Within r2SCAN meta-GGA, Sr2Ni5Si4 [No. 12] is found to have a shear modulus of 40.5 GPa, a Young's modulus of 103 GPa, a Poisson ratio of 0.27, a density of 5.22 g/cm³, a hydrostatic bulk modulus of 73.2 GPa and a universal anisotropy index of 1.7.

The 99Ru Mössbauer spectrum of MnFe2Ru [No. 139] was studied in r2SCAN meta-GGA, where its isomer shift against Ru metal (Ru) equals -0.02 mm/s, its quadrupole coupling (Ru) equals -0.47 mm/s, its field gradient Vzz (Ru) equals -6.07 ×10²¹ V/m² and its field gradient's asymmetry (Ru) equals 0.00.

FeNi2Cu [No. 47] was studied in r2SCAN meta-GGA, where its site moments (Fe) equals 3.09 μB, its site moments (Ni) equals 0.68 μB and its site moments (Cu) equals 0.03 μB.

CoNi9Pt2 [No. 123] was studied in r2SCAN meta-GGA, where its bulk modulus equals 219 GPa.

Within r2SCAN meta-GGA, Sc2Zn3Al3 [Pmmm] is found to have an elastic constant (C11) of 161 GPa, an elastic constant (C12) of 57.6 GPa, an elastic constant (C13) of 51.8 GPa, an elastic constant (C22) of 152 GPa, an elastic constant (C23) of 55.6 GPa and an elastic constant (C33) of 158 GPa.

Zr6RhSe2 [No. 189] was studied in r2SCAN meta-GGA, where its interband ε2 (0.5 eV) equals 61, its interband ε2 (0.75 eV) equals 58, its interband ε2 (1 eV) equals 44, its interband ε2 (1.25 eV) equals 34, its interband ε2 (1.5 eV) equals 37 and its interband ε2 (2 eV) equals 26.

LaY2As3 [No. 164] was studied in r2SCAN+rVV10, where its field gradient Vzz (La) equals -0.44 ×10²¹ V/m², its field gradient's asymmetry (La) equals 0.00, its quadrupole coupling size (La) equals 2.17 MHz, its highest NQR line (La) equals 0.465 MHz, its field gradient Vzz (Y) equals 0.06 ×10²¹ V/m² and its field gradient's asymmetry (Y) equals 0.00.

Within r2SCAN meta-GGA, Rb2BaPt2(CN)8 [P4/mmm] is found to have a nearest neighbours (C–N) of 1.16 Å, a nearest neighbours (Pt–C) of 1.98 Å, a nearest neighbours (Ba–N) of 2.91 Å and a nearest neighbours (Rb–N) of 3.33 Å.

Within r2SCAN shifted to the HSE06 gap, Na2LiRhH4 [No. 63] is found to have a refractive index at 589 nm (along a) of 1.61, a refractive index at 589 nm (along b) of 2.08 and a refractive index at 589 nm (along c) of 2.06.

Within r2SCAN meta-GGA, AgIr2O6 [No. 162] is found to have an electrons per atom (filled shells, Ag 4d) of 9.6, a band centre from the Fermi level (filled shells, Ag 4d) of -2.72 eV, an electrons per atom (filled shells, Ir 5d) of 6.4, a band centre from the Fermi level (filled shells, Ir 5d) of -4.45 eV, an electrons per atom (filled shells, O 2p) of 4.8 and a band centre from the Fermi level (filled shells, O 2p) of -4.45 eV.

Within r2SCAN+U, CrTa2O6 [P42/mnm] is found to have a log moment slope with log volume of 0.21 and a hydrostatic bulk modulus of 166 GPa.

Cr3PtB3 [Cmcm] was studied in r2SCAN meta-GGA, where its states at Fermi level with spin-orbit coupling equals 0.33 per eV per atom and its cohesive energy with spin-orbit coupling equals 5.17 eV/atom.